tetragonal MoTi₄ (100) (space group I4/m, tetragonal), 10.7 Å thick film by EAM (force field) → surface energy per unit area 1.70 J/m2
cubic SnPt₇ (space group Fm-3m, cubic), Ni_Pt (next to 12 Pt), sublattice concentration 1/28 by HSE12 → DOS within ~0.4 eV of E_F 0.465 states/eV per atom, spin polarisation of the electronic states near the Fermi level -30.11 %, maximum local spin moment 1.533 μ_B
beta-InSe, Sc_Se, sublattice concentration 1/16 by r2SCAN meta-GGA (remark: doubtful: the moment doesn't fit the electron count, so bands are partly filled on this k-mesh) → total spin moment per cell 0.725 μ_B, maximum local spin moment 0.404 μ_B
SrZnIn2Sn (space group I4mm), (100) surface, 4.7 Å film by HSE06 hybrid DFT → calculated bandgap energy 0.00 eV
rhombohedral Zr₆ON₃ (space group R3, rhombohedral) by HSE06 hybrid DFT (remark: doubtful: it includes the strain energy of another functional's geometry) → formation enthalpy -1.74 eV per atom
NiF3, (11-20) film, about 10 Å thick, with Cl for the outermost F by r2SCAN meta-GGA → conduction band minimum below the vacuum level 6.45 eV
trigonal TiHf₂SSe₅ (space group P3m1, trigonal), As_S, sublattice concentration 1/4 by rVV10 → energy of substitution 2.52 eV
ScInAl2N4 (space group C2/m) by HSE06 hybrid DFT → calculated largest gap near E_F 3.242 eV, calculated E_gap (HOMO-LUMO) 3.242 eV
rhombohedral HfNa₂I₆ (space group R-3, rhombohedral) by rev-vdW-DF2 → formation enthalpy -1.37 eV per atom
tetragonal AlFeLa₂O₆ (100) (space group I4/m, tetragonal), 10.8 Å thick film by HSE06 hybrid DFT (remark: not the ground state; doubtful: the result may have an error that comes from the set-up or the analysis) → maximum local spin moment 4.131 μ_B
cubic RuCaBa₂O₆ (space group Fm-3m, cubic) by HSE06 hybrid DFT (remark: not the ground state) → magnetic moment 0.20 μB/atom
FeCoAl (space group P3m1), neutral Co vacancy (14-fold site), 36-atom cell by PBEsol+DMFT → maximum long-time d-shell magnetic moment in the paramagnetic phase 2.389 μ_B, instantaneous d-shell moment (maximum over sites) 2.659 μ_B
triclinic Nb₁₆Hf₂C₁₅ (space group P1, triclinic), two solute atoms far from each other by r2SCAN meta-GGA (remark: doubtful: the reference from which the result counts may be unsound) → E(pair) − E(isolated defects) 0.133 eV
SrSnS3 (space group R-3), Sb substituting for Sn, 1 in 6 by r2SCAN+D3(BJ) → energy of substitution 1.21 eV
monoclinic Ga₆PAs₅ (space group Pm, monoclinic) by DFT (PBEsol) → calculated largest gap near E_F 0.617 eV, calculated E_gap (HOMO-LUMO) 0.617 eV
Y2IrNi3 (space group R-3m) by LAK → DOS within ~0.4 eV of E_F 0.781 states/eV per atom
monoclinic SbSe (space group C2/m, monoclinic), free-standing 2D crystal, layer number N = 1 by HSE06+D3(BJ) (remark: doubtful) → calculated bandgap energy 0.38 eV
trigonal TaHfSe₃Te (space group P3m1, trigonal), As_Te, sublattice concentration 1/4 by r2SCAN+D3(BJ) (remark: doubtful) → energy of substitution 0.32 eV
hexagonal Hf₄C₂AsS (space group P-6m2, hexagonal) by r2SCAN+D3(BJ)-ATM+SOC → DOS within ~0.4 eV of E_F 0.325 states/eV per atom
tetragonal AlGa₂MgCa (100) (space group I-4m2, tetragonal), 10.6 Å thick film by DFT (PBEsol) → E_vac − E_F 3.94 eV
monoclinic Ta₃Zr₂Si₄ (space group P2₁/c, monoclinic) by vdW-DF3-opt1 → DOS within ~0.4 eV of E_F 0.356 states/eV per atom
In2Al5P3As4 (space group R3m), Si substituting for P (next to 4 Al), 1 in 9 by PET-OMat-S+D3(BJ) (machine-learned potential) → energy of substitution 2.09 eV
rhombohedral MoNbHf₂C₄ (11-20) (space group R3m, rhombohedral), 8.0 Å thick film by DFT (PBEsol) → DOS within ~0.2 eV of E_F 0.383 states/eV per atom
monoclinic AlGa₅P₄As₂ (010) (space group Cm, monoclinic), 17.5 Å thick film by HSE06 hybrid DFT → calculated bandgap energy 1.66 eV
cubic YB₆ (space group Pm-3m, cubic), Ba_Y, sublattice concentration 1/4 by N12 → DOS within ~0.4 eV of E_F 0.113 states/eV per atom
D022 HfGa3 (space group I4/mmm), In substituting for Ga (site 2 of 2), 1 in 27 by TM → DOS within ~0.4 eV of E_F 0.272 states/eV per atom
rhombohedral SnGaRu₂Sc₄ (space group R-3m, rhombohedral), neutral V_Sc (next to 1 Ga, 4 Ru, 6 Sc and 3 Sn), 32-site supercell, all Δμ = 0 relative to the elemental phases by DFT (PBEsol) → defect formation energy 1.58 eV
cubic PdRhY₂ (110) (space group Fm-3m, cubic), 9.7 Å thick film by r2SCAN meta-GGA → E_vac − E_F 3.40 eV
tetragonal Ru₂ZrSi₂ (space group I4/mmm, tetragonal), neutral Si_Zr, periodic cell with 25 atoms by optB88-vdW → DOS within ~0.4 eV of E_F 0.469 states/eV per atom
Cs6RbKAu4P4 (space group Cm) by r2SCANh (remark: doubtful: it includes the strain energy of another functional's geometry) → enthalpy of mixing ΔH_mix from the Pm end members Cs₃KAu₂P₂ and Cs₃RbAu₂P₂ -0.229 meV atom⁻¹
rhombohedral Ni₈HfY₃ (space group R3m, rhombohedral), neutral V_Y (next to 12 Ni and 4 Y), periodic cell with 36 atoms by r2SCAN meta-GGA → DOS within ~0.4 eV of E_F 0.751 states/eV per atom
tetragonal WV₈ (101) (space group I4/mmm, tetragonal), 8.5 Å thick film by HSE06 hybrid DFT → calculated bandgap energy 0.00 eV